r2SCAN gives Cl at the fcc Cu Σ5 (210)[001] symmetric tilt GB (one Cu atom replaced by solute per 0.86 nm² of GB, 1.1 Å from the boundary plane) (remark: this method missed its lab check) a segregation energy from a substitutional site in bulk Cu (negative if bound) of -1.20 eV.